YScInN3 in P2/m, neutral In-on-Y antisite, 24-atom cell / LDA / calculated largest energy gap near the Fermi level 1.270 eV / calculated electronic gap between occupied and empty levels 1.270 eV
IrPtNi2Al4 in I4mm / MACE-MPA-0 (machine-learned potential) / formation energy from the elements -0.80 eV atom⁻¹
Co2AgAl3 in P4/mmm, (110) surface, 6.0 Å film / LDA / near-Fermi-level density of states (DOS, window half-width ≈ 0.2 eV) 0.777 states/eV per atom
YAgAl in P31m, Ni substituting for Ag (next to 6 Al and 3 Y), 1 in 9 / LDA / near-Fermi-level density of states (DOS, window half-width ≈ 0.4 eV) 0.624 states/eV per atom
CoPt₄Ni in P4/mmm, (110) slab, d_slab = 7.7 Å / r2SCAN / surface energy σ 2.24 J/m²
α-SnSe / HSE06 / calculated band gap 1.11 eV; vs lab value: band gap = 0.9 eV (orthorhombic)
Ba₂Pd₄Zn₃Ga in P4̄m2, neutral point defect Gaᵢ, cell size N_atoms = 30 / r2SCAN / near-Fermi-level density of states (DOS, window half-width ≈ 0.4 eV) 0.431 states/eV per atom
MgGaSnN3 in Cc, neutral Ga vacancy, 36-atom cell / HSE06 / calculated largest energy gap near the Fermi level 1.421 eV / calculated electronic gap between occupied and empty levels 1.421 eV / total spin moment ms of the cell 3 μB / largest atomic spin magnetic moment 0.718 μB
Sc₃Ni₂Ga in P4/mmm / TM / near-Fermi-level density of states (DOS, window half-width ≈ 0.4 eV) 0.661 states/eV per atom
CaCu5-type SrPt₅, neutral point defect V_Pt (8-fold site), cell size N_atoms = 36 / r2SCAN / near-Fermi-level density of states (DOS, window half-width ≈ 0.4 eV) 0.678 states/eV per atom
TaNb₉ in P4/mmm, (101) slab, d_slab = 12.8 Å / HISS (remark: doubtful: it includes the strain energy of another functional's geometry) / surface energy σ 2.52 J/m²
Mn₄Rh₄CoIr₃Si₄ in P4̄3m / r2SCAN / ρ_calc 11.00 g/cc / nearest-neighbor distance averaged over all atoms 2.537 Å / lattice parameter along the a axis 5.927 Å / mean nearest-neighbour (NN) distance of cobalt for a coordination number of 8 2.521 Å / mean nearest-neighbour (NN) distance of iridium for a coordination number of 8 2.582 Å